At the SevenNet-0 (machine-learned potential) level, TaCr2Co5 (Cmmm) (remark: without LO-TO splitting) shows a highest zone-center phonon frequency of 239 cm-1.
According to PET-OMat-S (machine-learned potential), ordered CdSnS0.5Te1.5 (No. 99) (remark: without LO-TO splitting) has a highest zone-center phonon frequency of 230 cm-1.
At the DFT-PBEsol level, CsUO3Br (No. 11) (ε = +3% along [010], all other strain components zero) (remark: without LO-TO splitting) shows a highest zone-center phonon frequency of 822 cm-1.
At the DFT-PBEsol level, NbAgSi2 (No. 129) (remark: without LO-TO splitting) shows a highest zone-center phonon frequency of 376 cm-1.
At the PET-MAD-S 1.6 (machine-learned potential) level, La4SbTe3 (Cmmm) (remark: without LO-TO splitting) shows a highest zone-center phonon frequency of 142 cm-1.
According to PET-OMat-S (machine-learned potential), V2WRu3Si3 (Amm2) (remark: without LO-TO splitting) has a highest zone-center phonon frequency of 459 cm-1.
According to DFT-PBEsol, MgAuSb (No. 216) ((001) plane strained biaxially by +2%) (remark: without LO-TO splitting) has a highest zone-center phonon frequency of 208 cm-1.
At the MACE-MPA-0 (machine-learned potential) level, RuPt3Al4 (P4/mmm) (remark: without LO-TO splitting) shows a highest zone-center phonon frequency of 324 cm-1.